Computed values

[r2SCAN] cubic ordered NbW0.5Mo0.5 (110) surface (F-43m), 9.0 Å film: work function φ = 4.5 eV